Calculated properties

gaseous Hf(NMe2)4(py), py: pyridine
functional: PBE0-D3(BJ)
shortest center-to-ligand Hf-N distance: 2.048 angstrom
longest Hf-N bond length, centre to ligand: 2.507 angstrom
intrinsic atomic orbital charge on the central Hf: 1.36 e
q(Hf) of the central atom from Bader analysis: 2.49 e